formula & system & theory & remark & result \\
\hline
rutile germanium dioxide & substitutional ruthenium on the germanium site, charge 0, spin 1, about D2h symmetry, nucleus: Ru with 6 O at 1.95 Å, part of the defect and with the most spin & hybrid DFT (HSE06) & not checked against measurements & ¹⁰¹Ru quadrupole coupling constant C$_{Q}$ 223 MHz; η 0.05 \\
β-silicon carbide & substitutional ruthenium on the silicon site, 3C polytype, charge +1, spin 1/2, about D2d symmetry, nucleus: Ru with 4 C at 1.96 Å, part of the defect and with the most spin & r²SCAN on HSE06 geometries & not checked against measurements & ¹⁰¹Ru quadrupole coupling constant C$_{Q}$ 151 MHz \\